When the initial uptake of methoxo(methyl)bis(methylcyclopentadienyl)hafnium after the inhibitor trimethoxy(propyl)silane (100 Pa; a full layer wherever it stays) on bare Cu(111) versus amorphous HfO2 with 6.7 OH per nm² (precursor at 10 Pa) is calculated with transition-state theory on optB88-vdW//r2SCAN+rVV10 (no better than guessing on published processes) (remark: r2SCAN+rVV10 missed its lab check on sticking probabilities; first steps on ideal surfaces, not a film's selectivity; one patch of a glass that a learned potential made; the limits are for a further step that takes 1 s or no time; this approach missed its lab check on selectivity), the lower bound on log10 of the ratio of uptake rates, Cu(111) to HfO2, at 150 °C is 26.4 and the upper limit of the log10 uptake-rate ratio Cu(111)/HfO2 at 150 °C is 34.6.